Simulation summary

crystal  system  method  remark  result
alpha-aluminum oxide  (N(O)–Si(Al)) defect complex, C1-symmetric defect with net charge 0  HSE06 at r2SCAN's lattice  -  silicon–nitrogen bond distance in the defect center 1.725 Å
α-cristobalite SiO₂(101) with 4.9 Q³ silanols/nm²  Si atom (in Cl2H2NSi; bonded to N and 2 Cl, and to O of the surface) of the adsorbed product of the step O-SiCl3* + NH3 → O-SiCl2(NH2)* + HCl (earlier: SiCl4 binds at O-H and loses Cl as HCl), surface coverage 0.61 nm⁻²  r2SCAN+rVV10  the product may have lower forms  bond length d(Si-N) 1.71 Å; shortest Si–Cl bond 2.03 Å; maximum Si–Cl bond length 2.04 Å; r(Si_ads–O_surf) 1.60 Å; height above the topmost non-hydrogen atom of the adsorbate-free surface 1.2 Å
aluminum nitride (AlN)  (Si(Al)–Vac(Al)) defect complex, C1-symmetric defect with net charge -1  HSE06 at r2SCAN's lattice  -  smallest bond length r(Si–N) at the defect centre 1.683 Å
beta-silicon nitride  (Hf(Si)–Si(N)) defect complex, q = +3, point group Cs  RPBE at r2SCAN's lattice  further local modes may be missing  smallest bond length r(Si–N) at the defect centre 1.667 Å